Calculations on cubic KTaO3 (P4mm before relaxation) with SevenNet-0+D3(BJ) (machine-learned potential) yield a bulk modulus B_0 of 191 GPa. In the lab, it shows a bulk modulus of 235 GPa (cubic perovskite, adiabatic).